Simulation summary

| Compound | Symmetry | System | Method | Remark | Substitution energy [eV] |
|---|---|---|---|---|---|
| ordered W$_{0.5}$Mo$_{0.5}$S$_{0.5}$Te$_{1.5}$ | P3m1 | I$_\text{S}$ defect, 1-in-4 replacement | rev-vdW-DF2 | - | 1.22 |
| MoTaSe$_4$ | P$\bar{6}$m2 | Bi$_\text{Se}$ defect (next to 3 Mo), 1-in-16 replacement | rev-vdW-DF2 | - | 1.99 |
| InSb3Te6 | - | As substituting for Te (site 5 of 6) in a sheet, 1 in 12 | LDA | doubtful: it includes the strain energy of another functional's geometry | 0.72 |
| WSiC$_2$ | P3m1 | Sb$_\text{W}$ defect (site 1 of 2), 1-in-8 replacement | LDA | doubtful: it includes the strain energy of another functional's geometry | 2.56 |
| ZrAl | P$\bar{6}$m2 | W$_\text{Zr}$ defect, 1-in-18 replacement | PBE | - | 0.68 |
| La$_4$Sb$_3$ | I$\bar{4}$3d | Bi$_\text{Sb}$ defect, 1-in-12 replacement | PET-MAD-S 1.6 (machine-learned potential) | - | 0.45 |
| ordered Hf$_{0.125}$Ti$_{0.875}$Si | Pm | Nb$_\text{Ti}$ defect (site 7 of 7), 1-in-14 replacement | SevenNet-l3i5 (machine-learned potential) | - | 0.36 |
| MoW$_2$NbSe$_8$ | P$\bar{6}$m2 | P$_\text{Se}$ defect (site 3 of 4), 1-in-24 replacement | PBE+D3(BJ) | - | 1.21 |
| B2 OsTi | - | Pt$_\text{Os}$ defect, 1-in-16 replacement | PBEsol | - | 0.03 |
| ordered Sc$_{0.5}$Ga$_{0.5}$N | R$\bar{3}$m | O$_\text{N}$ defect, 1-in-14 replacement | PBE | - | -2.16 |
| calcium cyanamide | R$\bar{3}$m | B$_\text{C}$ defect, 1-in-8 replacement | MACE-MPA-0 (machine-learned potential) | - | -0.07 |
| ordered AlAs$_{0.75}$Sb$_{0.25}$ | R3m | P$_\text{As}$ defect (site 2 of 3), 1-in-12 replacement | MACE-MPA-0 (machine-learned potential) | - | -0.17 |
| nitratine (sodium nitrate) | R$\bar{3}$c | Si$_\text{N}$ defect, 1-in-6 replacement | PBEsol | - | -3.07 |
| Co3PdSi4 | R3 | Ga substituting for Co, 1 in 12 | PBEsol | - | 3.26 |
| ordered Sn$_{0.5}$Ge$_{0.5}$S$_{0.5}$Se$_{1.5}$ | P3m1 | P$_\text{Se}$ defect (site 3 of 3), 1-in-12 replacement | LDA | doubtful: it includes the strain energy of another functional's geometry | 1.51 |
| ordered In$_{0.75}$Ga$_{0.25}$Te | I$\bar{4}$2m | Al$_\text{Ga}$ defect, 1-in-4 replacement | r2SCAN | - | -0.43 |
| LaSc2RuO6 | R3 | Sn substituting for Ru, 1 in 4 | r2SCAN | doubtful: it includes the strain energy of another functional's geometry | -2.78 |
| PtBaP | P2$_1$3 | Rb$_\text{Ba}$ defect, 1-in-8 replacement | PBE | - | 1.57 |
| InYN$_2$ | Imm2 | Cd$_\text{Y}$ defect (site 3 of 4), 1-in-8 replacement | PBE | - | 5.38 |
| Ag6InSn | P4/mmm | Hg substituting for In, 1 in 4 | SevenNet-0 (machine-learned potential) | - | 0.25 |
| ordered Mg$_{0.75}$Zn$_{0.25}$O | P2$_1$/m | P$_\text{O}$ defect (next to 3 Mg and 3 Zn), 1-in-16 replacement | PBE | - | 6.79 |
| ordered Ba$_{0.75}$Sr$_{0.25}$Si$_2$ | R32 | Zn$_\text{Si}$ defect (site 2 of 2), 1-in-16 replacement | MS2 | doubtful: it includes the strain energy of another functional's geometry | 0.23 |
| LiPdGaCl6 | P-31c | Ge substituting for Ga, 1 in 4 | vdW-DF | doubtful: it includes the strain energy of another functional's geometry | 1.05 |
| Cu$_4$SrAs$_2$ | R$\bar{3}$m | Se$_\text{As}$ defect, 1-in-8 replacement | optB88-vdW | doubtful: it includes the strain energy of another functional's geometry | -0.17 |